Simulation summary

C8H6N2S6 (P2_1/c); rVV10; orientationally averaged effective hole mass (harmonic average): 0.928 m₀
SiSSe (Ima2); r²SCAN+D3(BJ); orientationally averaged effective hole mass (harmonic average): 1.587 m₀